Calculated properties

crystal & symmetry & case & experiment & functional & calculated smallest direct gap [eV] \\
\hline
half-Heusler LiZnAs & No. 216 & -1% (001) biaxial strain & unstrained LiZnAs (F-43m): band gap = 1.5 eV (direct) & HSE06@PBE & 1.601 \\